Computed values

| Crystal | Symmetry | Case | Theory | Result | measured |
|---|---|---|---|---|---|
| trigonal Na2SiC2O4F6 | P-3m1, No. 164 | - | r²SCAN+rVV10 | formation enthalpy -2.49 eV atom⁻¹ | - |
| CdSbAs | Pna21 | - | r²SCAN | volume per atom 31.4 Å^3/atom | - |
| tetragonal SnZn2As2I2 | P-4m2, No. 115 | temperature: 600, bands: hse06, carriers: electrons, doping: 19 | strained cells' levels (r²SCAN, without spin-orbit coupling) | CBM deformation potential E_def 3.0 eV | - |
| ScCo2Si2 | I4/mmm | - | GGA-PBEsol | volume per atom 13.2 Å^3/atom | - |
| Ag2Sn2Te3 | P21/c | (21-1) surface | r²SCAN+rVV10 | surface energy per unit area 0.32 J m-2 | - |
| orthorhombic PdBa | Cmcm, No. 63 | - | r²SCAN | formation enthalpy -0.58 eV atom⁻¹ | - |
| C40 TiSi2 | P6_222, No. 180 | (10-10) face | r²SCAN | work function 3.82 eV | TiSi2 (Fddd): work function = 4 eV |
| orthorhombic Be3SiAs2Te2 | Pmma, No. 51 | - | r²SCAN+rVV10 | net spin moment 0.00 Bohr magnetons per atom | - |
| tetragonal Ga2Ba4NaB8O18Br3 | P4_2nm, No. 102 | - | r²SCAN | net spin moment 0.00 Bohr magnetons per atom | - |
| GeTe2Se2S6O18F6 | P-1 | - | HSE06+D3 | formation enthalpy -1.32 eV atom⁻¹ | - |
| monoclinic TiHf2Sc2MgN6 | C2/m, No. 12 | - | r²SCAN | ΔR between polarizations at 555 nm 7 points | - |
| cubic FeMoSi | F-43m, No. 216 | - | r²SCAN+rVV10 | net spin moment 0.00 Bohr magnetons per atom | - |